r2SCAN+rVV10 predicts that a (2 0 1)-oriented GeVTe6 surface (C2/m, no. 12) (top layer a half-occupied layer of Te, then Te, Te, a half-occupied layer of Te and V) has an outer atoms move out from slab middle (Te) of -0.06 Å.
r2SCAN meta-GGA predicts that the (1 0 0) facet of cobalt iron sulfide Co3FeS4 (P-43m, no. 215) (top layer a half-occupied layer of Co, then 2 S) has an outer atoms move out from slab middle (Co) of -1.42 Å.
r2SCAN meta-GGA predicts that a (0 0 1)-oriented Ca10Si6F surface (I-42m, no. 121) (top layer a half-occupied layer of Si2F, then 2 Ca) has an outer atoms move out from slab middle (Si) of -0.61 Å and an outer atoms move out from slab middle (F) of -0.61 Å.
r2SCAN+rVV10 predicts that a (1 1 0)-oriented KB5O7(OH)2·H2O surface (P2_1/c, no. 14) (top layer H, then BO) has an outer atoms move out from slab middle (H) of 0.05 Å.
r2SCAN meta-GGA gives the (1 0 1) facet of rutile (titania) (top layer O, then Ti) an outer atoms move out from slab middle (O) of -0.04 Å.
r2SCAN+U predicts that the (10-11) surface of TiVO3 (R-3) (ending in O over V) has an outer atoms move out from slab middle (O) of -0.01 Å.
r2SCAN+rVV10 gives the (1 0 0) facet of gold tin arsenide AuSnAs (C2, no. 5) (top layer As, then Sn) an outer atoms move out from slab middle (As) of 0.16 Å.
r2SCAN meta-GGA gives the (10-14) facet of mercury cadmium oxide HgCdO2 (R-3m, no. 166) (top layer O, then HgCd) an outer atoms move out from slab middle (O) of -0.20 Å.
r2SCAN meta-GGA predicts that a (1 0 0)-oriented Heusler ScNi2In surface (top layer a half-occupied layer of Ni, then ScIn) has an outer atoms move out from slab middle (Ni) of -0.29 Å.
r2SCAN meta-GGA gives the (310) surface of Eu3Ag2 (P4/mbm) (ending in Ag over 2 Eu) an outer atoms move out from slab middle (Ag) of -0.29 Å.
r2SCAN meta-GGA predicts that the (10-10) facet of zirconium ruthenium silicide ZrRuSi (P-62m, no. 189) (top layer Zr, then Si) has an outer atoms move out from slab middle (Zr) of -0.16 Å.
r2SCAN meta-GGA predicts that the (001) surface of Ca2B6O11 (P21/c) (ending in BO (out of BO2) over B, O (out of BO2), O, BO, BO, CaO2, 2 O, BO, Ca, BO, BO, Ca, BO, 2 O, CaO2, BO, BO, O and BO2) has an outer atoms move out from slab middle (O) of -0.39 Å and an outer atoms move out from slab middle (B) of -0.64 Å.
r2SCAN meta-GGA gives a (1 0 0)-oriented molybdenum surface (top layer Mo, then Mo) an outer atoms move out from slab middle (Mo) of -0.17 Å.
r2SCAN meta-GGA predicts that the (11-20) surface of Sc6IrO12 (R-3) (ending in Sc over O) has an outer atoms move out from slab middle (Sc) of -0.34 Å.
r2SCAN meta-GGA predicts that the (0 0 1) facet of zinc tin oxide ZnSn2O5 (Cmcm, no. 63) (top layer a half-occupied layer of ZnO, then O) has an outer atoms move out from slab middle (O) of -0.07 Å and an outer atoms move out from slab middle (Zn) of -0.57 Å.
r2SCAN meta-GGA gives the (110) surface of half-Heusler HfRhSb (F-43m) (ending in HfRhSb over HfRhSb) an outer atoms move out from slab middle (Hf) of -0.14 Å, an outer atoms move out from slab middle (Rh) of -0.15 Å and an outer atoms move out from slab middle (Sb) of 0.19 Å.
r2SCAN meta-GGA predicts that a (1 0 0)-oriented plutonium monosilicide surface (Pnma, no. 62) (top layer Pu, then Si) has an outer atoms move out from slab middle (Pu) of -0.16 Å.
r2SCAN+rVV10 gives a (1 1 0)-oriented SbS2 surface (C2/m, no. 12) (top layer Sb, then SbS) an outer atoms move out from slab middle (Sb) of -0.32 Å.
r2SCAN meta-GGA gives the (130) surface of Cr3GeC (Cmcm) (ending in Ge over 3 Cr) an outer atoms move out from slab middle (Ge) of 0.01 Å.
r2SCAN meta-GGA gives a (1 1 0)-oriented CaReO4Cl·2H2O surface (Cmcm, no. 63) (top layer O, then Cl) an outer atoms move out from slab middle (O) of 0.05 Å.
r2SCAN+rVV10 predicts that a (1 0 0)-oriented diselenium pentoxide surface (P2_1/c, no. 14) (top layer 2 O, then 3 O) has an outer atoms move out from slab middle (O) of 0.04 Å.
r2SCAN+rVV10 gives a (1 1 0)-oriented BaZnGeSe4 surface (Ama2, no. 40) (top layer 2 Se, then BaZnGe) an outer atoms move out from slab middle (Se) of 0.05 Å.
r2SCAN meta-GGA gives the (0 1 0) facet of molybdenum chromium carbide Mo2Cr3C2 (C2/m, no. 12) (top layer Mo2Cr3C2, then Mo2Cr3C2) an outer atoms move out from slab middle (Mo) of -0.20 Å and an outer atoms move out from slab middle (C) of -0.09 Å.
r2SCAN meta-GGA predicts that a (1 1 0)-oriented nickel surface (top layer Ni, then Ni) has an outer atoms move out from slab middle (Ni) of -0.09 Å.
r2SCAN meta-GGA gives the (1 0 0) facet of shimazakiite-4O (calcium pyroborate) (top layer CaO (out of Ca2BO4), then CaBO3 (out of Ca2BO4) and B) an outer atoms move out from slab middle (Ca) of -0.22 Å and an outer atoms move out from slab middle (O) of -0.30 Å.
r2SCAN+rVV10 predicts that the (110) surface of Al2BiAs (I-42d) (ending in Al over BiAs) has an outer atoms move out from slab middle (Al) of -0.59 Å.
r2SCAN meta-GGA predicts that the (0 1 0) facet of Sc8CoNi2 intermetallic (C2/m, no. 12) (top layer Sc8CoNi2, then Sc8CoNi2) has an outer atoms move out from slab middle (Co) of -0.49 Å and an outer atoms move out from slab middle (Ni) of -0.43 Å.
r2SCAN meta-GGA predicts that the (10-10) surface of wurtzite GaP (P63mc) (ending in GaP over GaP) has an outer atoms move out from slab middle (Ga) of -0.48 Å and an outer atoms move out from slab middle (P) of 0.19 Å.
r2SCAN+rVV10 predicts that a (1 0 1)-oriented bismuth selenobromide surface (Pnma, no. 62) (top layer Br, then Br and Bi) has an outer atoms move out from slab middle (Br) of 0.01 Å.
r2SCAN+U gives the (2 0 -1) facet of rubidium manganese oxide Rb2Mn3O4 (C2/c, no. 15) (top layer O, then MnO) an outer atoms move out from slab middle (O) of -0.46 Å.
r2SCAN meta-GGA gives a (11-20)-oriented La3CuSiS7 surface (P6_3, no. 173) (top layer La, then LaS) an outer atoms move out from slab middle (La) of -0.29 Å.
r2SCAN meta-GGA predicts that a (1 1 0)-oriented Zn2OSe surface (I-42d, no. 122) (top layer Zn, then OSe) has an outer atoms move out from slab middle (Zn) of -0.46 Å.